| crystal | space group | functional | result |
|---|---|---|---|
| C22H36MnN6O12 | No. 2 | r2SCAN+rVV10 | mean Bader charge (N) -1.33 e; mean Bader charge (H) 0.17 e; mean Bader charge (Mn) 1.56 e; mean Bader charge (C) 0.70 e; mean Bader charge (O) -1.26 e |
| BeCaO2 | No. 152 | HSE06 | computed least direct gap 7.07 eV; computed band gap with spin-orbit coupling 6.88 eV |
| NbSe3 | No. 11 | r2SCAN+rVV10 | permittivity at 633 nm (ε1) 4.1; permittivity at 633 nm (ε2) 5.8 |
| GaZn2 | No. 63 | r2SCAN | absorption of a small sphere in water (400 to 700 nm) 3.3 μm²/μm³; absorption of a small sphere in water (700 to 1350 nm) 1.9 μm²/μm³ |
| MnVP2 | No. 26 | r2SCAN | largest spin moment within a sphere 2.89 μB; best other order less best altermagnet -42 meV per magnetic atom |
| C12H24MnN10O10 | P-1 | r2SCAN+rVV10 | bulk over shear modulus 2.20; longitudinal sound speed 4.31 km/s; transverse sound speed 2.29 km/s; mean sound speed 2.56 km/s; Debye temperature 371 K; minimum lattice thermal conductivity 1.2 W/(m K) |
| Rb2AgRhCl6 | Fm-3m | r2SCAN+rVV10 | gap slope with pressure 11.5 meV/GPa; computed gap slope with log volume -0.47 eV; computed least direct gap slope with log volume -0.47 eV; hydrostatic bulk modulus 40.8 GPa |
| CuK2As | No. 63 | r2SCAN+rVV10 | distance to the next valence band 0.26 eV |
| Y2Si3 | Cmcm | r2SCAN | states at the Fermi level 0.36 per eV per atom |
| Pd3NiTi2HfAs4 | No. 6 | r2SCAN | nearest neighbours (Ni–As) 2.39 Å; nearest neighbours (Pd–As) 2.43 Å; nearest neighbours (Ti–As) 2.51 Å; nearest neighbours (Hf–As) 2.66 Å |
| BiBa3Sb | No. 14 | r2SCAN+rVV10 | computed band gap 0.65 eV |
| NpCoBa2O6 | No. 225 | r2SCAN+U | formation energy -2.97 eV/atom |
| ScFeBa2O5 | No. 11 | r2SCAN+U | electron effective mass 12.00 m_e |
| MgCuAuGa | F-43m | r2SCAN | states at the Fermi level per eV per atom of its element (Cu 3d) 0.060; states at the Fermi level per eV per atom of its element (Au 5d) 0.058; states at the Fermi level per eV per atom of its element (Ga 4s) 0.074; states at the Fermi level per eV per atom of its element (Ga 4p) 0.38 |
| Ga3Zn5 | No. 65 | r2SCAN | reflectance (450 nm) 88 %; reflectance (550 nm) 85 %; reflectance (633 nm) 82 %; reflectance (650 nm) 82 % |
| NpSm3Tl3S8 | No. 166 | r2SCAN+rVV10 shifted to the HSE06 gap | refractive index at long wavelengths 2.46; electronic permittivity 6.03; refractive index at 589 nm 2.63; birefringence at long wavelengths 0.023; birefringence at 589 nm 0.049; onset of direct absorption at 1 per μm 2.41 eV |
| CoMg2Tl3F9 | No. 164 | HSE06 | sizes of the largest moments within atomic spheres (Co) 2.68 μB |
| NH4CsF2 | No. 62 | r2SCAN | volume 12.7 Å³/atom |
| Cu3Ni | No. 10 | r2SCAN | volume 11.2 Å³/atom |
| Al5Ru6Si | No. 65 | r2SCAN | interband ε2 (0.5 eV) 22; interband ε2 (0.75 eV) 6.4; interband ε2 (1 eV) 3.3; interband ε2 (1.25 eV) 2.1; interband ε2 (1.5 eV) 1.5; interband ε2 (2 eV) 2.5 |
| Al4PdIrY2 | No. 38 | r2SCAN | absorption of a small sphere in water (400 to 700 nm) 19 μm²/μm³; absorption of a small sphere in water (700 to 1350 nm) 5.9 μm²/μm³ |
| Sc4C5 | Pbam | r2SCAN | plasma frequency 3.54 eV; rms Fermi velocity 4.48 ×10⁵ m/s; resistivity times mean free path 19.1 ×10⁻¹⁶ Ω m²; lowest plasma frequency 2.92 eV; highest plasma frequency 4.14 eV; resistivity times mean free path along best axis 13.9 ×10⁻¹⁶ Ω m² |
| Mn2K3GeCl9 | No. 164 | r2SCAN+U+rVV10 shifted to the HSE06 gap | onset of direct absorption at 1 per μm 4.13 eV; computed onset above band gap 0.35 eV; onset of direct absorption at 10 per μm 4.26 eV; direct absorption at 589 nm 0.00 per μm; efficiency of an ideal solar cell 0.5 μm thick by direct absorption 0.0 % |
| BiBa3KO6 | No. 167 | r2SCAN | electron mass (in the ab plane) 0.58 m_e; electron mass (along c) 0.64 m_e |
| TaAgF6 | No. 12 | r2SCAN | r2SCAN gap without the coupling 3.91 eV |
| MnCr2V8 | No. 12 | r2SCAN | volume 12.7 Å³/atom |
| SrPd7Bi2P2 | C2/m | r2SCAN | formation energy -0.51 eV/atom |
| In2Ti4CN | No. 164 | r2SCAN | unscreened plasma energy of free electrons 3.09 eV; least unscreened plasma energy over polarisations 2.18 eV; lowest plasmon 14.33 eV; sunlight absorbed by an opaque piece 47 %; daylight through a 10 nm film 23 %; width of hyperbolic range 0.00 eV |
| Sc8IrAu2 | C2/m | r2SCAN | elastic constant (C11) 142 GPa; elastic constant (C12) 54.9 GPa; elastic constant (C13) 62.6 GPa; elastic constant (C22) 155 GPa; elastic constant (C23) 61.6 GPa; elastic constant (C33) 148 GPa |
| ZnRuNiY2 | No. 44 | r2SCAN | mean interband ε2 from 800 to 2500 nm 39 |
| Bi2Cs3Cl9 | No. 164 | r2SCAN+rVV10 | mean Bader charge (Cs) 0.89 e; mean Bader charge (Bi) 1.71 e; mean Bader charge (Cl) -0.68 e |
| ordered Mg0.5Cd0.25Zn0.25S | No. 121 | HSE06 | computed band gap 3.46 eV |